{"formula": "PSbZr2", "sg": "P63/mmc, hexagonal", "xc": "DFT (r2SCAN)", "unscreened plasma energy of free electrons [eV]": 2.52, "least unscreened plasma energy over polarisations [eV]": 2.30, "lowest plasmon [eV]": 18.01, "sunlight absorbed by an opaque piece [%]": 48, "daylight through a 10 nm film [%]": 28, "width of hyperbolic range [eV]": 0.00}
{"formula": "Ba4F4Ga2MnS6", "sg": "Cmce, orthorhombic", "xc": "DFT (r2SCAN)", "electron density of states mass [m_e]": 5.6, "effective density of conduction states at 300 K [per cm³]": 3.3e+20, "distance to the next conduction band of its spin [eV]": 0.00, "hole density of states mass [m_e]": 13, "effective density of valence states at 300 K [per cm³]": 1.2e+21, "distance to the next valence band of its spin [eV]": 0.00}
{"formula": "Ge3NdNi", "sg": "Cmmm, orthorhombic", "xc": "DFT (r2SCAN)", "absorption of a small sphere in water (400 to 700 nm) [μm²/μm³]": 14, "absorption of a small sphere in water (700 to 1350 nm) [μm²/μm³]": 4.4}
{"formula": "Hf4In3", "sg": "P6/mmm, hexagonal", "xc": "DFT (r2SCAN)", "nearest neighbours (Hf–Hf) [Å]": 2.60, "nearest neighbours (In–In) [Å]": 2.81, "nearest neighbours (Hf–In) [Å]": 3.16}
{"formula": "LiNiO6Pt2", "sg": "C2/m, monoclinic", "xc": "r2SCAN+U", "formation energy [eV/atom]": -1.01}
{"formula": "AcBrFI", "sg": "R3m, rhombohedral", "xc": "r2SCAN+rVV10 shifted to the HSE06 gap", "refractive index at 589 nm (across c)": 1.96, "refractive index at 589 nm (along c)": 1.99}
{"formula": "Cr3O12Y2", "sg": "P-1, triclinic", "xc": "DFT (r2SCAN)", "electron density of states mass [m_e]": 3.8, "effective density of conduction states at 300 K [per cm³]": 1.9e+20, "distance to the next conduction band [eV]": 0.05, "hole mass [m_e]": 7.7, "hole density of states mass [m_e]": 9.5, "effective density of valence states at 300 K [per cm³]": 7.4e+20}
{"formula": "AlY2Zn3", "sg": "Fmmm, orthorhombic", "xc": "DFT (r2SCAN)", "nearest neighbours (Zn–Zn) [Å]": 2.53, "nearest neighbours (Zn–Al) [Å]": 2.55, "nearest neighbours (Y–Zn) [Å]": 3.09}
{"formula": "CaIn2Ni4Y", "sg": "Pmm2, orthorhombic", "xc": "DFT (r2SCAN)", "formation energy [eV/atom]": -0.37}
{"formula": "CrRh2Ti3", "sg": "P4/mmm, tetragonal", "xc": "DFT (r2SCAN)", "interband ε2 (3 eV)": 23, "interband ε2 (5 eV)": 11}
{"formula": "Ni2RhW", "sg": "Pmmn, orthorhombic", "xc": "DFT (r2SCAN)", "colour CIELAB (L*)": 84, "colour CIELAB (a*)": 0.00, "colour CIELAB (b*)": 0.00, "colour CIELAB (C*)": 0.00}
{"formula": "B2InPt7", "sg": "C222, orthorhombic", "xc": "DFT (r2SCAN)", "mean Bader charge (Pt) [e]": -0.30, "mean Bader charge (In) [e]": 1.14, "mean Bader charge (B) [e]": 0.47}
{"formula": "Sc2Ir5Ge", "sg": "Pbam", "xc": "DFT (r2SCAN)", "mean interband ε2 from 800 to 2500 nm": 44}
{"formula": "AgGdRaTe3", "sg": "Cmcm, orthorhombic", "xc": "r2SCAN+rVV10", "electron density of states mass [m_e]": 0.79, "effective density of conduction states at 300 K [per cm³]": 1.7e+19, "distance to the next conduction band of its spin [eV]": 0.35, "hole mass [m_e]": 0.49, "hole density of states mass [m_e]": 0.54, "effective density of valence states at 300 K [per cm³]": 1e+19}
{"formula": "LaPtZnAl2", "sg": "P4/nmm", "xc": "DFT (r2SCAN)", "electrons per atom (filled shells, La 5d)": 2.3, "band centre from the Fermi level (filled shells, La 5d) [eV]": -2.27, "electrons per atom (filled shells, La 4f)": 0.2, "band centre from the Fermi level (filled shells, La 4f) [eV]": -1.72, "electrons per atom (filled shells, Pt 5d)": 9.0, "band centre from the Fermi level (filled shells, Pt 5d) [eV]": -3.75}
{"formula": "C12H10Cd2N16", "sg": "P-1", "xc": "r2SCAN+rVV10", "field gradient Vzz (Cd) [×10²¹ V/m²]": -3.70, "field gradient's asymmetry (Cd)": 0.55}
{"formula": "La6Ge2PS3", "sg": "C2/m", "xc": "r2SCAN+rVV10", "shear modulus [GPa]": 42.9, "Young's modulus [GPa]": 107, "Poisson ratio": 0.25, "density [g/cm³]": 5.53, "hydrostatic bulk modulus [GPa]": 72.2, "universal anisotropy index": 0.97}
{"formula": "AuGa2Y5", "sg": "I4/mcm, tetragonal", "xc": "DFT (r2SCAN)", "absorption of a small sphere in water (400 to 700 nm) [μm²/μm³]": 29, "absorption of a small sphere in water (700 to 1350 nm) [μm²/μm³]": 5.2}
{"formula": "CuMgAs2O7", "sg": "P21/c", "xc": "r2SCAN shifted to the HSE06 gap", "refractive index at long wavelengths": 1.74, "electronic permittivity": 3.04, "refractive index at 589 nm": 1.77, "birefringence at long wavelengths": 0.103, "birefringence at 589 nm": 0.113, "Abbe number": 42}
{"formula": "Au2MnSn", "sg": "P4/mmm, tetragonal", "xc": "DFT (r2SCAN)", "net magnetic moment [μB/atom]": 1.09}
{"formula": "MnNi2Se6", "sg": "C2/m, monoclinic", "xc": "r2SCAN+rVV10", "mean Bader basin volume (Ni) [Å³]": 10.2, "mean Bader basin volume (Mn) [Å³]": 10.1, "mean Bader basin volume (Se) [Å³]": 24.8}
{"formula": "MgPd2Tb2", "sg": "P4/mbm, tetragonal", "xc": "DFT (r2SCAN)", "interband ε2 (0.5 eV)": 68, "interband ε2 (0.75 eV)": 48, "interband ε2 (1 eV)": 50, "interband ε2 (1.25 eV)": 28, "interband ε2 (1.5 eV)": 21, "interband ε2 (2 eV)": 13}
{"formula": "Dy2Mo2O7", "sg": "I41/a, tetragonal", "xc": "r2SCAN+U", "hole mass (in the ab plane) [m_e]": 1.5, "hole mass (along c) [m_e]": 4.8}
{"formula": "BaSrCu2", "sg": "P63mc", "xc": "r2SCAN+rVV10", "remark": "metallic, and in good metals electrons carry most of the heat", "bulk over shear modulus": 2.42, "longitudinal sound speed [km/s]": 2.80, "transverse sound speed [km/s]": 1.45, "mean sound speed [km/s]": 1.62, "Debye temperature [K]": 151, "minimum lattice thermal conductivity [W/(m K)]": 0.31}